Calculated properties

PET-OMat-S+D3(BJ) (machine-learned potential) gives Sb4Se3Te3 (Pm) an enthalpy of formation of -0.2 eV atom⁻¹.

WC gives a (110)-cut slab of TiAl (film thickness ~10 Å, {100}-oriented with respect to the parent cubic axes, Ge in place of the outermost Al) a workfunction of 3.7 eV.

r2SCAN meta-GGA predicts that the tetragonal ZrO2 (100) surface (7.2 Å slab) has an electron affinity of 2.3 eV. Measurements on ZrO2 (phase not stated) find an electron affinity of 2.4 eV.

WC gives a 2D slab of W2MoS6 (#8) (1 monolayer) an ionization energy of 5.9 eV.

HSE06@PBE gives the In2AlSb3 (100) surface (#119) (9.2 Å slab) an ionization energy of 4.9 eV.

RPBE predicts that the Ru3Ga (0001) surface (#194) (4.4 Å slab) has a total magnetic moment per atom of 0.0 μ_B/atom.

DFT (PBE) predicts that the (0001) surface of NaMo3Se3 (P63/m) (11.2 Å film) (remark: doubtful: it includes the strain energy of another functional's geometry) has a surface energy of 0.9 J/m^2.

RPBE predicts that the TiGeO4 (010) surface (#65) (12.9 Å slab) has an electron affinity of 6.2 eV.

DFT (PBE) gives Zn substituting for Ga in GaSb (P3m1) (1 in 18) a substitution energy of 0.3 eV.

PET-OMat-S (machine-learned potential) gives FeCo2NiB2 (Cm) an enthalpy of formation of -0.3 eV atom⁻¹.

DFT (PBE) predicts that Ti4Cr2CN (#164) has a unit-cell parameter a of 2.960 angstrom and a c of 13.54 angstrom.

DFT (PBEsol) predicts that the ordered Ge0.5Sn0.5O2 (010) surface (#65) (10.0 Å slab) has an ionization energy of 7.2 eV.